DFT results

With HSE06 hybrid DFT, we obtain for Sn_Cu in tetragonal Cu2CdGeSe4 (1 out of 8) a calculated ε(lowest unoccupied) − ε(highest occupied) of 0.000 eV.

Calculations on Br substituting for S in zinc-blende BeS [F-43m] (3.7% Br) with PBE0 yield a calculated ε(lowest unoccupied) − ε(highest occupied) of 0.000 eV.

Calculations on I_Cl (2-fold site) in WCl3Br [C2/m] (16.7% I-doped) with CAM-B3LYP yield a calculated ε(lowest unoccupied) − ε(highest occupied) of 3.794 eV.

Calculations on v_Ta[0] (site 7 of 7) in ordered Ta1.75Nb0.25C [P3m1] (48-atom supercell) with GGA-PBEsol yield a calculated ε(lowest unoccupied) − ε(highest occupied) of 0.000 eV.

With PBEsol+D3(BJ), we obtain for Si_P (site 3 of 4) in In4P2AsSb [Cm] (1 out of 8) a calculated ε(lowest unoccupied) − ε(highest occupied) of 0.000 eV.

Calculations on P_Se in HfSe [I41md] (1 out of 18) with HSE06 hybrid DFT yield a calculated ε(lowest unoccupied) − ε(highest occupied) of 0.000 eV.

With DD-PBE0, we obtain for P substituting for S (6-fold site) in Mg6ZrS8 [I4/mmm] (1 in 16) a calculated ε(lowest unoccupied) − ε(highest occupied) of 0.000 eV.

Calculations on v_In[0] (site 3 of 4) in In4Ga2Se5S [P3m1] (36-atom supercell) with DFT-LDA yield a calculated ε(lowest unoccupied) − ε(highest occupied) of 0.000 eV.

With GGA-PBEsol, we obtain for N_i[0] in ScSbTe [I4/mmm] (30-atom supercell) a calculated ε(lowest unoccupied) − ε(highest occupied) of 0.000 eV.

With HSE06 hybrid DFT, we obtain for C_N (site 4 of 4) in Ta4Nb3N7 [P-6m2] (3.57% C-doped) a calculated ε(lowest unoccupied) − ε(highest occupied) of 0.000 eV.

Calculations on Cd2Sn3ZnO6 [Cm] with r2SCAN0 yield a calculated ε(lowest unoccupied) − ε(highest occupied) of 1.368 eV.

With DFT-LDA, we obtain for Pd substituting for Sn in Cu2ZnSnS4 [I-42m] (1 in 4) a calculated ε(lowest unoccupied) − ε(highest occupied) of 0.000 eV.

With GGA-PBEsol, we obtain for W_Cu in delafossite CuInO2 [R-3m] (1 out of 7) (remark: doubtful: the moment doesn't fit the electron count, so bands are partly filled on this k-mesh) a calculated ε(lowest unoccupied) − ε(highest occupied) of 0.000 eV.

With r2SCANh, we obtain for Ir_Fe in LiLa2FeO6 [R-3] (1 out of 4) (remark: not the ground state) a calculated ε(lowest unoccupied) − ε(highest occupied) of 0.974 eV, a total spin magnetic moment of the cell of 11 μ_B and a largest on-site spin moment of 2.616 μ_B.

With HSE06 hybrid DFT, we obtain for a neutral Si vacancy (next to 4 Ge) in Si2GeSn [R3m] (32-atom cell) a calculated ε(lowest unoccupied) − ε(highest occupied) of 0.000 eV.

Calculations on Bi_Te in CaYCuSTe2 [Cmcm] (1 out of 12) with HSE06 hybrid DFT yield a calculated ε(lowest unoccupied) − ε(highest occupied) of 0.000 eV.